Simulation summary

compound	system	functional	remark	result
dissociation of adsorbed HCOOH into adsorbed CHOH and O on O-precovered Mo(110) (6.2 O atoms per nm²)	1.12 nm² surface supercell	RPBE//rev-vdW-DF2	not checked against measurements; the layer rearranges into a higher form than its reference, and a lower one may exist	reaction energy (each species adsorbed separately) -0.83 eV
reaction Ru(CH₃)* + O* → Ru(CH₂)* + OH* on the Ru(0001) surface	-	optB88-vdW//rev-vdW-DF2	this method puts whole depositions too far uphill	reaction energy (each species adsorbed separately) 0.72 eV
a-SiO₂ with a surface OH coverage of 4.1 per nm²	reaction [CHO2]* + MoCl5 → Cl* + [CHO2]MoCl4 at a full inhibitor layer of HCOOH (bound by HCOOH + OH* → CHO2* + H2O; 4.1 per nm²), less one molecule per cell,, 1.45 nm² surface unit cell	rev-vdW-DF2//r²SCAN+rVV10	not checked against measurements; one patch of a glass that a learned potential made; the slab has a lower form	reaction energy (from the separated reactants to the adsorbed products) -0.29 eV